DFT results

Task: estimate the AM05 result for the (110) facet of Rb2Cd2SSe2 (C2/m, monoclinic) (slab thickness = 4.1 Å).
Answer: calculated E_g 2.40 eV

Q: What does PBEsol give for YGeS (I4/mmm, tetragonal)?
A: The second-order elastic constant C33 is 150.4 GPa, the second-order elastic constant C44 is 39.06 GPa, the Poisson's ratio (Hill) is 0.239, the longitudinal wave velocity of the polycrystalline aggregate is 5.507 km/s, the transverse sound velocity v_t of the polycrystalline aggregate is 3.225 km/s and the Debye temperature (elastic) is 390.7 K.